Computed values

At the LDA level, trigonal AlNaTe₂ (P3̄m1) shows a volume of 25.7 Å³ per atom.
At the r2SCAN level, monoclinic Au₃In₂Ni₄ (C2/m) ((001) biaxial strain, ε = +1%) shows a volume of 15.0 Å³ per atom.
According to HSE06, Ti3Nb3Ir2 (Pmm2) has a volume of 16.2 Å³ per atom.
At the PBEsol level, tetragonal FeGa₅Ta (P4/mmm) ((001) biaxial strain, ε = -1.5%) shows a volume of 14.8 Å³ per atom.
At the SevenNet-0 (machine-learned potential) level, orthorhombic CoFe₂Ni₃Pt₂ (Pmmm) (at a pressure of 8 GPa) shows a volume of 11.8 Å³ per atom.
At the SevenNet-0 (machine-learned potential) level, rhombohedral CoFe₄Sn₂ (R3̄m) (at a pressure of 3 GPa) shows a volume of 13.7 Å³ per atom.
At the MACE-MPA-0 (machine-learned potential) level, tetragonal Mn₄Ti₅W (P4/mmm) (at a pressure of 4 GPa) shows a volume of 13.5 Å³ per atom.
According to PET-MAD-S 1.6 (machine-learned potential), tetragonal Ge₉Sn (I4̄) has a volume of 24.1 Å³ per atom.